Computed values

[TASK] C_O defect near the interface between amorphous Al₂O₃ and the amorphous InGaZnO₄ beneath it, 0.1 Å into the amorphous InGaZnO4 from interface 2 (remark: one site in one model; one charge is only metastable; the glass itself may hold the carrier; includes a wider rearrangement of the stack; an unsure charge correction; its depth differs with its charge; the same calculation in HSE06 missed its lab check): transition level above valence band of amorphous InGaZnO4 (+4/+3) = 2.75 eV
[optB86b-vdW on r²SCAN geometries] WSi2 [I4/mmm], Ir migration by the vacancy mechanism, on W's site, paired with a vacancy of W (remark: not checked against measurements; an upper bound; activation energies built on it missed their lab check): migration barrier (within the (001) plane) = 6.27 eV, upper bound on the migration barrier (in all three dimensions) = 8.40 eV, top of the highest hop in which the guest moves (above the lowest guest-vacancy pair) = 3.93 eV
[HISS] beta-Ga2O3 [C2/m], Re on Ga's site, on the Ga site with 6 O neighbours at a mean 2.00 Å, net spin 1 μB at charge +3 and 2 μB at charge +2 (remark: such values missed their lab check): vertical emission energy if radiative (electron capture at charge +3) = 2.83 eV, vertical photoionization energy (electron release from charge +2) = 5.06 eV
[RPBE//rev-vdW-DF2] NH2N adsorbed on Pt(111) (remark: the same calculation in rev-vdW-DF2 missed its lab check): formation energy (against NH3(g) and H2(g)) = 2.26 eV
[HSE06 on r²SCAN geometries] amorphous In-Ga-Zn-O (In:Ga:Zn = 4:1:1), Ga atom (bonded to 5 O; 3.70 Å from the defect) at an O vacancy (charge +2; the missing O was bonded to 4 In; nearest metals In at 2.2 Å, In at 2.4 Å, In at 2.5 Å, In at 2.7 Å and In at 3.6 Å) (remark: such values missed their lab check; a learned potential made the glass): quadrupole coupling C_Q of ⁷¹Ga = 11.8 MHz
[LAK on r²SCAN geometries] amorphous In-Ga-Zn-O (In:Ga:Zn = 1:1:4), O atom (bonded to 1 In and 2 Zn; 3.01 Å from the defect) at an O vacancy holding two H (charge 0; as two H on metals; the missing O was bonded to 1 In, 1 Ga and 2 Zn; nearest metals Ga at 1.8 Å, Zn at 2.1 Å, In at 2.4 Å, Zn at 2.6 Å and Ga at 3.3 Å) (remark: such values missed their lab check; a learned potential made the glass): quadrupole coupling C_Q of ¹⁷O = 5.04 MHz
[r²SCAN+rVV10//rev-vdW-DF2] SiH₃N(CH₃)₂ coadsorbed with a pre-existing C₆H₆ adlayer (1.7 per nm²) on Si-terminated C54-TiSi₂(111), 1.82 nm² cell (remark: the same calculation in rev-vdW-DF2 missed its lab check on clean surfaces; an adsorbed state may be short-lived; the clean surface's cell may differ in width): change in adsorption energy from the clean surface (positive if weaker) = 0.04 eV
[r²SCAN+rVV10] α-cristobalite SiO2(101) with 4.9 single silanols per nm², band of the Ta-O stretch of OH bonded to Ta (the lower in wavenumber of 2 such; one mode per cell) at the reacting site before the step Ta-O-H* + HfCl4 → Ta-O-HfCl3* + HCl (earlier: TaCl5 binds at O-H and loses Cl as HCl, then H2O replaces the grafted group's Cl with OH, releasing HCl (four times)), 1.6 nm² cell (remark: such values missed their lab check in r2SCAN+rVV10): harmonic wavenumber = 599 cm-1
[transition-state theory with Eckart tunneling on ωB97M-V//ωB97X-D3(BJ)] gas-phase oxidative addition Rh(EtCp) + H2O → RhH(EtCp)(OH) (remark: this method missed its lab check on rates; needs a change of spin, so may be far slower; another path, which needs no crossing of spins, may set the rate; may be far slower at low pressure): log10 of the rate constant in cm³ molecule⁻¹ s⁻¹ (100 °C, singlet path, high-pressure limit) = -19.0, log10 of the rate constant in cm³ molecule⁻¹ s⁻¹ (200 °C, singlet path, high-pressure limit) = -18.0, log10 of the rate constant in cm³ molecule⁻¹ s⁻¹ (300 °C, singlet path, high-pressure limit) = -17.4, log10 of the rate constant in cm³ molecule⁻¹ s⁻¹ (400 °C, singlet path, high-pressure limit) = -16.8
[LDA] cation-codoped polar orthorhombic ZrO₂ containing Ge (6.25% of cation sites) and Ce (6.25% of cation sites), stress-free, one quasi-random Zr28Ge2Ce2O64 cell, single domain, axis 1 the long one and 3 along the polarization as counted from fluorite (remark: not checked against measurements; uncertain, as one strain is very soft): piezoelectric constant d33 = -8.6 pm/V, piezoelectric constant d31 = 5.0 pm/V, piezoelectric constant d32 = -7.2 pm/V, piezoelectric constant d15 = -3.7 pm/V, piezoelectric constant d24 = 22.7 pm/V
[transition-state theory on RPBE//r²SCAN+rVV10] H-covered (0001) surface of InN, reaction SiH2Cl2(g) + H* → SiH2Cl* + HCl(g) (exchange with a surface group; the molecule's Cl atom bonds to the surface group's H atom, and the rest of the molecule stays on the surface) at a surface In atom, H on three top atoms in four, 1.30 nm² cell (remark: not checked against measurements; other bonds change too): log10 of the rate of crossing the barrier in s⁻¹ (from the gas at 1 Torr, per free site, 400 °C) = -6.0, log10 of the rate of crossing the barrier in s⁻¹ (from the gas at 1 Torr, per free site, 550 °C) = -4.5, log10 of the rate of crossing the barrier in s⁻¹ (from the gas at 1 Torr, per free site, 700 °C) = -3.4
[LAK on r²SCAN geometries] amorphous In-Ga-Zn-O (In:Ga:Zn = 2:1:1), Ga atom (bonded to 5 O at 1.82 to 2.31 Å), defect-free, quenched sample 8 (remark: such values missed their lab check; a learned potential made the glass): quadrupole coupling C_Q of ⁷¹Ga = -21.9 MHz
[PBEsol ΔSCF on r²SCAN+rVV10 geometries] hydroxylated (1̄11) surface of monoclinic HfO₂ with 2.3 terminal and 2.3 bridging OH groups per nm², N atom (in C4H12GaN2; bonded to 2 C and Ga, and to Hf of the surface; one of 2 alike) of the adsorbed product of the step O-H* + Ga(NMe2)3 → O-Ga(NMe2)2* + HNMe2, coverage 0.76 per nm² (remark: its lab check passed, but had no case like this; the product may have lower forms): core-level N 1s binding energy (from the vacuum level of the adsorbate-free surface, calibrated to one measured line) = 403.72 eV
[r2SCAN] O vacancy with added H and F near the interface of orthorhombic Hf0.5Zr0.5O2(100) on amorphous SiO2, 0.7 Å into the orthorhombic Hf0.5Zr0.5O2 from interface 1 (remark: one site in one model; its depth differs with its charge; not checked against measurements): binding energy (positive if bound) relative to a free H atom and a free F atom (charge 0 before and after) = 9.25 eV
[r2SCAN] amorphous In-Ga-Zn oxide (In:Ga:Zn = 1:3:2), In atom (bonded to 5 O; 3.88 Å from the defect) at interstitial H (charge +1; as a hydroxyl; nearest metals Zn at 2.3 Å, In at 2.6 Å, Ga at 2.8 Å, Zn at 2.9 Å and Ga at 2.9 Å) (remark: such values missed their lab check, which had only other elements; a learned potential made the glass; includes a lasting rearrangement of the glass; the sign means little, as η is near 1): quadrupole coupling C_Q of ¹¹⁵In = -194 MHz, field-gradient asymmetry η = 0.92
[B2GP-PLYP-D3(BJ)//ωB97X-D3(BJ)] gas-phase dissociation SiF3(iPr-amd) → SiF2(iPr-amd) + F, iPr-amd: N,N'-diisopropylacetamidinato (remark: not checked against measurements): bond dissociation energy at 0 K = 6.88 eV
[r²SCAN ΔSCF on r²SCAN+rVV10 geometries] wurtzite ZnO(101̄0) bearing 11.9 F per nm² after fluorination, N atom (bonded to 2 C and Si) of intact adsorbed SiMe2(NMe2)2, coverage 0.75 per nm² (remark: not checked against measurements; the surface is metastable, as it has a lower form; a bond of the surface opens): core-level N 1s binding-energy shift (relative to N bonded to 2 C and Si in gaseous SiMe2(NMe2)2) = 1.52 eV, initial-state part of the N 1s shift (relative to N bonded to 2 C and Si in gaseous SiMe2(NMe2)2) = 2.69 eV, final-state (screening) part of the N 1s shift (relative to N bonded to 2 C and Si in gaseous SiMe2(NMe2)2) = -1.17 eV
[HSE06] C interstitial near the Al₂O₃/4H-SiC(0001) interface, 3.1 Å into the amorphous Al2O3 from interface 1, the Si face, (0001), of 4H-SiC against Al2O3, bonded to 1 Al + 2 O at charge +2, bonded to 4 Al at charge -4 (remark: one site in one model; its depth differs with its charge; this method missed its lab check): transition level above valence band of 4H-SiC (+2/0) = 1.05 eV, transition level below conduction band of 4H-SiC (+2/0) = 2.09 eV, transition level above valence band of amorphous Al2O3 (+2/0) = 2.94 eV, transition level below conduction band of amorphous Al2O3 (+2/0) = 2.49 eV
[LAK on r²SCAN geometries] amorphous In-Ga-Zn-O (In:Ga:Zn = 1:4:1), O atom (bonded to 2 Ga and 1 Zn; 2.67 Å from the defect) at interstitial H (charge -1; as H on metal; nearest metals Ga at 1.6 Å, Ga at 2.1 Å, In at 3.1 Å, Ga at 3.3 Å and Ga at 3.4 Å) (remark: such values missed their lab check; a learned potential made the glass; usually not the lowest form at this charge; includes a lasting rearrangement of the glass): quadrupole coupling C_Q of ¹⁷O = 5.52 MHz
[PBE0-D3(BJ)//ωB97X-D3(BJ)] the reactant complex of the gas-phase abstraction IrH(PF3)4 + NH2 → Ir(PF3)4 + NH3, doublet (remark: not checked against measurements; strong spin-orbit coupling is left out): enthalpy at 298 K relative to the separated reactants = -5.2 kJ/mol
[r2SCAN] CaF₂ [Fm3̄m], Nᵢ migration, path: the lowest for long-range travel, charge -1 (remark: a rival form or path lies close; not checked against measurements): migration volume (positive if pressure raises the barrier) = 5.1 Å³
[PBEsol] bare Mo(110) surface, band of the antisymmetric deformation of CH3 bonded to C (4 modes per cell) at the reacting site after the step Ru(dmbd)(CO)3 → Ru(dmbd)(CO)2* + CO* (dmbd = 2,3-dimethylbutadiene), 1.1 nm² cell (remark: such values missed their lab check in r2SCAN+rVV10; the product may have lower forms): harmonic wavenumber (intensity-weighted mean) = 1406 cm-1
[transition-state theory on RPBE//r²SCAN+rVV10] bare Al(111) surface, reaction NH3 → NH2* + H* (dissociative adsorption), 1.10 nm² cell (remark: r2SCAN+rVV10 missed its lab check on barriers): log10 of the rate of crossing the barrier in s⁻¹ (from the gas at 1 Torr, per free site, 100 °C) = -9.0, log10 of the rate of crossing the barrier in s⁻¹ (from the gas at 1 Torr, per free site, 200 °C) = -6.5, log10 of the rate of crossing the barrier in s⁻¹ (from the gas at 1 Torr, per free site, 300 °C) = -4.8, log10 of the rate of crossing the barrier in s⁻¹ (from the gas at 1 Torr, per free site, 400 °C) = -3.6, log10 of the rate constant of crossing the barrier in s⁻¹ (from the adsorbed state, 100 °C) = -2.8, log10 of the rate constant of crossing the barrier in s⁻¹ (from the adsorbed state, 200 °C) = 0.4
[RPBE] RuAl [Pm-3m], in tension along [210], other stresses relaxed (remark: the same calculation in r2SCAN missed its lab check; in r2SCAN an instability sets in before the peak): ideal tensile strength (first peak of the true stress) = 25.8 GPa
[r²SCAN-D4/SMD//B3LYP-D4 with no outer waters] aqueous conversion of [Y(C3H2O4)(OH)(H2O)4] (pentagonal bipyramidal, singlet, ligand bound by 2 carboxyl O) to [Y(C3H2O4)(OH)(H2O)6] (dodecahedral, singlet, ligand bound by 1 carboxyl O), balanced by liquid water; ligand, in any protonation state: malonate (remark: not checked against measurements): standard Gibbs energy change at 25 °C = 16.5 kJ/mol
[PBEsol on HSE06 geometries] α-Al₂O₃, Y–Zr defect pair (Y_Al–Zr_Al), charge 0, spin 1/2, about C3 symmetry, nucleus: Al with 6 O at 1.84 to 2.01 Å, 3.52 Å from the atom with the most spin, mean of 3 alike (remark: the isotropic part lacks core polarization): isotropic ²⁷Al hyperfine coupling a = 3.29 MHz, axial ²⁷Al hyperfine coupling b (A∥ = a + 2b) = 0.55 MHz
[LDA] Pbca-ZrO₂ (antipolar orthorhombic polymorph), clamped to the polar phase's (101) plane at +3% biaxial strain, in its own lowest orientation (remark: not checked against measurements): shortest edge of the pseudocubic cell = 5.077 Å, middle edge of the pseudocubic cell = 5.114 Å, longest edge of the pseudocubic cell = 5.167 Å
[r²SCAN+rVV10] a single Ag adatom on Cu(110) under 1.5% of biaxial compression: distance to the nearest Cu atom (at the easiest hop's saddle) = 2.45 Å, height above the clean surface's outermost atom (at the easiest hop's saddle) = 1.42 Å, Bader charge (at the easiest hop's saddle) = -0.02 e, magnitude of its Hirshfeld spin moment (at the easiest hop's saddle) = 0.00 μB
[DD-PBE0 on HSE06 geometries] bixbyite In₂O₃, Si–Zn defect pair (Si_In–Zn_In), charge +1, spin 1/2, on the In site with 6 O at a mean 2.19 Å and the In site with 6 O at a mean 2.19 Å, about C1 symmetry, nucleus: In with 6 O at 2.10 to 2.29 Å, 2.2 Å from the atom with the most spin (remark: a lower, rearranged state exists; the isotropic part lacks core polarization): isotropic ¹¹⁵In hyperfine coupling a = -75.9 MHz, axial ¹¹⁵In hyperfine coupling b (A∥ = a + 2b) = 0.83 MHz
[r²SCAN+rVV10] OH- and H-passivated Si(100)-2×1 (one of each per dimer, OH lining one side of the row and H the other), S atom (in F2S, which has no bond to the surface; bonded to 2 F; accepting an H bond from O) of reacted SF4 (split into F2S (with no bond to the surface) and 2 × F (on Si)), coverage 0.85 per nm² (remark: the surface is metastable, as it has a lower form; other products may be lower): bond length S-F = 1.60 Å, hydrogen-bond length from H to its acceptor (accepted from O) = 2.32 Å, height above the adsorbate-free surface's top heavy atom = 2.2 Å
[HSE06] interstitial H near the interface of orthorhombic Hf0.5Zr0.5O2(100) on amorphous Al2O3, 0.1 Å into the amorphous Al2O3 from interface 1, bonded to 1 O at charge +1, bonded to 2 Al at charge -1 (remark: one site in one model; its depth differs with its charge; this method missed its lab check): transition level above valence band of orthorhombic Hf0.5Zr0.5O2 (+1/-1) = 4.06 eV, transition level below conduction band of orthorhombic Hf0.5Zr0.5O2 (+1/-1) = 1.51 eV, transition level above valence band of amorphous Al2O3 (+1/-1) = 3.72 eV, transition level below conduction band of amorphous Al2O3 (+1/-1) = 1.72 eV
[rev-vdW-DF2] CO-precovered Ir(111) (5.6 CO per nm²) with adsorbed Ir(CH₂CHCH₂)(CO)₃, 1.61 nm² cell (remark: a bond is so stretched that an adsorbate may be little more than its pieces; a ligand is bound by another atom than usual; an adsorbed state may be short-lived): net Bader charge on the adsorbate = -0.35 e, work function change on adsorption = -0.46 eV, highest harmonic wavenumber of the adsorbate = 3145 cm-1